DFT results

- the gas-phase reaction BCpMe2 → BMe2 + Cp: a collision-limit estimate on r2SCAN-D4//PBE0-D3(BJ) (remark: not checked against measurements) log10 of an upper bound on the high-pressure rate constant in s⁻¹ (200 °C) -16.7, log10 of an upper bound on the high-pressure rate constant in s⁻¹ (300 °C) -10.3, log10 of an upper bound on the high-pressure rate constant in s⁻¹ (400 °C) -5.9